r²SCAN gives the (001) facet of MgTe (Fm-3m) (17.9 Å film) an E_surf of 0.28 J m-2.
GGA-PBE predicts that a neutral In vacancy in zinc-blende InP (F-43m) (32-atom cell, P-rich) has a formation energy of 3.79 eV.
GGA-PBEsol gives As15Te (Cm) (far pair) a minimum distance between the two tellurium atoms of 4.643 Å.
r²SCAN predicts that a substitutional Ga impurity (site 2 of 4) in Si (C2/m) (6.25% Ga) has an a-axis length of 14.01 Å, a b lattice parameter of 3.812 Å, a unit-cell edge length c of 6.364 Å, a mean dopant-site bond length (CN = 4) of 2.436 Å and a per-atom volume change ΔV/V0 of 0.934 %.